Al2SiS (I-42d), (110) surface, 15.7 Å film; SCAN+rVV10; ionization energy 5.29 eV
CaTlBr3 (P21/m), sheet, 2 layers; rVV10; ionization energy 6.43 eV
(110)-oriented In2SeS surface (Pmn2_1), 3.8 Å film; r²SCAN; ionization energy 5.79 eV
NaInSe2 (R-3m), (11-20) surface, 6.0 Å film; PBE0@PBE; ionization energy 5.72 eV